First-principles data

1. Mo(110) with adsorbed CH₂CHCH₂: rev-vdW-DF2 minimum adsorbate–surface C–Mo distance 2.17 angstrom, minimum adsorbate–surface H–Mo distance 2.08 angstrom, length of the longest C-H bond within the adsorbed species 1.15 angstrom, longest intra-adsorbate C-C bond length 1.47 angstrom